Calculated properties

a-In-Ga-Zn-O (In:Ga:Zn = 2:1:1) containing an F_i defect, charge -1, as a fluoride ion, with F bonded to In at 2.14 Å, Zn at 2.26 Å, Ga at 2.30 Å by r²SCAN (remark: a learned potential made the glass) => highest harmonic wavenumber of the defect's atoms, with the host held 396 cm-1, Bader charge of that F -0.81 e
F on O's site in amorphous In-Ga-Zn oxide (In:Ga:Zn = 5:1:3), charge +1, as a fluoride ion, with F bonded to Zn at 1.99 Å, In at 2.14 Å by r²SCAN (remark: a learned potential made the glass) => highest harmonic wavenumber of the defect's atoms, with the host held 403 cm-1, Bader charge of that F -0.79 e
Cl_O in amorphous In-Ga-Zn-O (In:Ga:Zn = 5:1:6), charge -1, as a chloride ion, with two electrons trapped near it, with Cl bonded to Zn at 2.36 Å, In at 2.64 Å by r²SCAN (remark: a learned potential made the glass; the ion has left its site, so it's more like an interstitial near a neutral vacancy; in a larger cell the conduction band may take its electrons) => highest harmonic wavenumber of the defect's atoms, with the host held 244 cm-1, Bader charge of that Cl -0.69 e
oxygen interstitial (O_i) in amorphous In-Zn oxide with In:Zn = 1:5, charge -2, as an oxide ion, with O bonded to Zn at 1.96 Å, Zn at 2.08 Å, In at 2.15 Å, In at 2.19 Å by r²SCAN (remark: a learned potential made the glass) => highest harmonic wavenumber of the defect's atoms, with the host held 525 cm-1, Bader charge of that O -1.29 e
interstitial Cl in loosely packed, low-density amorphous InGaZnO₄ (4.75 g/cm³), charge -1, as a chloride ion, with Cl bonded to Zn at 2.42 Å, In at 2.66 Å by r²SCAN (remark: a learned potential made the glass) => highest harmonic wavenumber of the defect's atoms, with the host held 192 cm-1, Bader charge of that Cl -0.67 e
chlorine interstitial (Cl_i) in amorphous Ga-Zn oxide with Ga:Zn = 1:1, charge -1, as a chloride ion, with Cl bonded to Zn at 2.39 Å, Zn at 2.41 Å by r²SCAN (remark: a learned potential made the glass) => highest harmonic wavenumber of the defect's atoms, with the host held 255 cm-1, Bader charge of that Cl -0.70 e
interstitial F in amorphous In2O3, charge -1, as a fluoride ion, with F bonded to In at 2.20 Å, In at 2.27 Å, In at 2.45 Å, In at 2.48 Å by r²SCAN (remark: a learned potential made the glass) => highest harmonic wavenumber of the defect's atoms, with the host held 370 cm-1, Bader charge of that F -0.81 e